Computed values

We ran r2SCAN+rVV10 with dielectric-dependent hybrid r2SCAN band edges on P-4m2 AlInP2(100) [zincblende (110)] on top of P-4m2 InGaP2(112) [zincblende (110)], lattice match 3 (remark: not checked against measurements) and found that its valence offset (film less substrate) is -0.28 eV and its conduction offset (film less substrate) is 0.19 eV. When I-4 ZnGa2S4(100) on top of Pbcn Rh2O3(100) is calculated with r2SCAN+rVV10 with HSE06 band edges, the valence offset (film less substrate) is 0.08 eV and the conduction offset (film less substrate) is 1.08 eV. We ran r2SCAN+rVV10 with HSE06 band edges on Pm-3m SrZrO3(100) on top of I41/amd Mg2NF(001) and found that its valence offset (film less substrate) is -0.79 eV and its conduction offset (film less substrate) is 0.39 eV. When Ia-3 Dy2O3(110) on F-43m GaN(110) is calculated with r2SCAN+rVV10 with HSE06 band edges (remark: 4f levels left out), the valence offset (film less substrate) is -1.73 eV and the conduction offset (film less substrate) is 0.76 eV.